With WC, we obtain for Hf2CrSi6 in C222 a D(E) averaged from about 0.2 eV below to about 0.2 eV above E$_F$ of 0.319 states/eV per atom.